The reaction OH* + imidazole → N2C3H3* + H2O on methylated amorphous SiO2 (a model of SiOCH), with 2.8 Si-CH3 and 1.4 OH per nm² (1.45 nm² cell, gas at 10 Pa) was studied in transition-state theory on r2SCAN+rVV10 (remark: this method missed its lab check on sticking probabilities; one patch of a glass that a learned potential made; the slab may have a lower form), where its Arrhenius Ea of the reaction from the adsorbed state at 250 °C equals 2.30 eV, its log10(A / s⁻¹) for the reaction from the adsorbed state at 250 °C equals 12.9, its base-10 logarithm of the unimolecular rate constant from the adsorbed state in s⁻¹ at 250 °C equals -9.3, its log10(k_rev/s⁻¹) at 250 °C equals -1.2 and its log10 of the reaction probability at 250 °C equals -17.3.